## amorphous HfO2 with 6.7 OH per nm², surface Hf atom (bonded to 6 O, and to O of the adsorbate; 3.2 Å below the adsorbate-free surface's top heavy atom) beside intact adsorbed acetic acid, coverage 0.84 per nm²
r2SCAN+rVV10 results
remark: one small patch, and a learned potential made the glass
minimum Hf–O bond length: 2.01 Å
maximum Hf–O bond length: 2.25 Å
r(Hf_surf–O_ads): 2.34 Å